First-principles data

TS1 for cleavage of the Si–N bond of Si(NHSiH3)2F–NHSiH3 (silicon nitride cluster model) by aqueous NH3, 3 further explicit waters, etchant at 1 mol/L, associative path; at this point: Si-O forms and H transfer / ωB97M-V/SMD//B3LYP-D4 / Wiberg bond index of the Si–N bond to the leaving group 0.76 / IAO partial charge of the central Si 1.79 e / intrinsic atomic orbital (IAO) charge of the departing nitrogen -1.16 e / Wiberg bond index of the forming Si–O bond 0.21
reaction NiCp2* → Ni(Cp)* + (Cp)* on Ni-terminated δ-Ni2Si(100) (axes b < a < c) precovered with 6.4 CH3 per nm², cell cross-section 1.57 nm^2 / harmonic transition-state theory on optB88-vdW//rev-vdW-DF2 (remark: the same calculation in rev-vdW-DF2 missed its lab check on clean surfaces' barriers; a lower path may have been missed; DFT didn't follow the whole path; may be too fast, as any rise to the separated fragments isn't counted) / log10 of the rate constant of the forward reaction in s⁻¹ at 200 °C -3.2 / log10 of the rate constant of the forward reaction in s⁻¹ at 300 °C -0.4 / log10 of the rate constant of the forward reaction in s⁻¹ at 400 °C 1.6 / log₁₀ of the reaction probability per gas-surface collision at 300 °C, without blocking by the layer -10.0
interstitial O in a-InGaZnO4 cooled at a rate of 3 K ps⁻¹, site that forms a peroxide in charge state 0, with one O bonded to Zn at 2.05 Å and In at 2.24 and 2.26 Å and the other to In at 2.13 and 2.17 Å, E_F at the CBM, referenced to ½O2 / HISS (remark: a learned potential made the glass; not checked against measurements, and a related check on crystals missed; one site in one model; includes a lasting rearrangement of the glass) / charged-state formation energy (q = -2) -1.88 eV
gaseous CH3CHC(O)OH / ωB97M-V//ωB97X-D3(BJ) (remark: not checked against measurements) / adiabatic electron affinity (EA_a) 1.48 eV
SiO2(0001) (α-quartz, 9.7 geminal SiOH/nm²), etch step (*O)2SiF2 + HBr(g) → (*O)SiBrF2 + *OH (HBr breaking the Si-O back bond), supercell cross-section 1.44 nm² / r2SCAN+rVV10 / r(Si–Br) (newly formed bond, product) 2.19 Å / r(O–H) (newly formed bond, product) 0.97 Å
amorphous In-Ga-Zn oxide (In:Ga:Zn = 1:1:2), Zn atom (bonded to 4 O; 2.50 Å from the defect) at interstitial H (charge +1; as a hydroxyl; nearest metals Zn at 2.5 Å, Zn at 2.6 Å, In at 2.7 Å, In at 2.8 Å and Ga at 2.9 Å) / LAK on r2SCAN geometries (remark: such values missed their lab check; a learned potential made the glass; includes a lasting rearrangement of the glass) / C_Q(⁶⁷Zn) -21.3 MHz
(2×2)-O/Ru(0001) (0.25 ML, hcp hollow), surface O atom (bonded to 3 Ru, and to Hf of the adsorbate; 0.2 Å above the adsorbate-free surface's top heavy atom) beside the adsorbed product of the step Hf(NMe2)4 → Hf(NMe2)3* + NMe2*, adsorption density 0.99 nm⁻² / PBEsol ΔSCF on r2SCAN+rVV10 geometries (remark: its lab check passed, but had no case like this; the product may have lower forms) / Fermi-referenced O 1s XPS binding energy calibrated to a single measured peak 531.01 eV
the gas-phase dissociative ionization e⁻ + HfCl(NH2)2 → Hf(NH2)2 + Cl⁺ + 2 e⁻ / r2SCAN-D4//ωB97X-D3(BJ) (remark: not checked against measurements; the spin-orbit correction may lower a closed shell slightly too much) / thermochemical onset at 0 K 18.74 eV
amorphous Al2O3 surface with an OH density of 7.2 nm⁻², reaction Si(nBu)(OH)3 → C4H11O3Si* + H* (by O-H scission; Si(nBu)(OH)3 = butyltrihydroxysilane), simulation cell cross-section 1.11 nm² / rev-vdW-DF2//r2SCAN+rVV10 (remark: r2SCAN+rVV10 missed its lab check on barriers; crowded by its periodic images; one patch of a glass that a learned potential made; the slab has a lower form) / reaction barrier from the adsorbed state 0.58 eV / TS energy relative to separated reactants -1.28 eV
rock-salt titanium mononitride (Fm-3m), B interstitial, in the lowest-energy configuration along its migration path / r²SCAN (remark: a rival form or path lies close; not checked against measurements) / relaxation volume 8.8 Å³
Si dangling bond back-bonded to three C atoms near the Al2O3/4H-SiC(0001) interface, 0.8 Å into the 4H-SiC from interface 1, the Si face, (0001), of 4H-SiC against Al2O3, total charge 0, reaction: Si• + HF → Si-F + H / LC-ωPBE (remark: one path at one site in one model; not checked against measurements) / energy of the final state relative to the initial state 0.15 eV
Ti(NMe2)4 adsorbed on bare Co(0001), coverage 0.68 per nm², intact / r2SCAN+rVV10 (remark: this method missed its lab check) / ΔE_ads (negative means binding) -2.46 eV